Q: What does DFT-HSE06 give for an atomically thin sheet of MnPt3O8 (R-3m) (1L) (remark: not the ground state)?
A: The theoretical band gap is 2.91 eV.

Q: What does DFT-r2SCAN give for Hf6SnC (R-3)?
A: The theoretical band gap is 0.00 eV.